Computed values

the reaction CHCHCHCHC* + O* → CHCCHCHC* + OH* on Ru(10-11) | rev-vdW-DF2 (remark: this method missed its lab check) | activation barrier from the separately adsorbed reactants 1.70 eV